Substitutional Si on the Ge site (Si_Ge) in Fe₆BGe₂ in P6̄2m (sublattice concentration 1/6) was studied in GGA-PBEsol, where its substitution energy E_sub equals -0.7 eV.
Substitutional Ti on the Mo site (Ti_Mo) in A15 PtMo₃ in Pm3̄n (sublattice concentration 1/24) was studied in MACE-MPA-0 (machine-learned potential), where its substitution energy E_sub equals -1.1 eV.
Within SevenNet-0 (machine-learned potential), substitutional Al on the Ge site (Al_Ge) in AgScGe in P6̄m2 (sublattice concentration 1/12) (remark: doubtful: it relaxed to a cell whose proportions differ from the given one's by over 8%) is found to have a substitution energy E_sub of 0.5 eV.
Within SOGGA, substitutional Se on the Te site (Se_Te) in RuZr₆Te₂ in P31m (sublattice concentration 1/6) (remark: doubtful: it includes the strain energy of another functional's geometry) is found to have a substitution energy E_sub of -0.5 eV.
Substitutional Ba on the La site (Ba_La) in Pd₄LaSe₂ in P4₂/mnm (sublattice concentration 1/4) was studied in GGA-PBEsol, where its substitution energy E_sub equals 0.8 eV.
Within mBEEF, substitutional Sr on the Y site (Sr_Y) (14-fold site) in Rh₄ZrY₃ in P4/mmm (sublattice concentration 1/12) (remark: doubtful: it includes the strain energy of another functional's geometry) is found to have a substitution energy E_sub of 1.6 eV.
Substitutional Bi on the S site (Bi_S) (site 4 of 4) in WTaS₄ in R3m (sublattice concentration 1/16) was studied in rVV10, where its substitution energy E_sub equals 2.5 eV.
Substitutional La on the Ce site (La_Ce) in CuCeCsS₃ in Cmcm (sublattice concentration 1/6) was studied in r²SCAN, where its substitution energy E_sub equals 0.8 eV.
Within GGA-PBEsol, substitutional As on the S site (As_S) (site 5 of 6) in Zn₄S₃Te in Cm (sublattice concentration 1/12) is found to have a substitution energy E_sub of 1.9 eV.
Within r²SCAN, substitutional Sb on the Bi site (Sb_Bi) in Bi₂La₄AsN₂ in C2/m (sublattice concentration 1/6) is found to have a substitution energy E_sub of -0.2 eV.
Within DFT-LDA, substitutional Hg on the In site (Hg_In) (site 2 of 2) in In₂Zn₃Se₆ in R3 (sublattice concentration 1/6) (remark: doubtful: it includes the strain energy of another functional's geometry) is found to have a substitution energy E_sub of 1.5 eV.
Substitutional P on the Te site (P_Te) (4-fold site) in PdTe₄ in Pmna (sublattice concentration 1/32) was studied in rVV10, where its substitution energy E_sub equals 0.5 eV.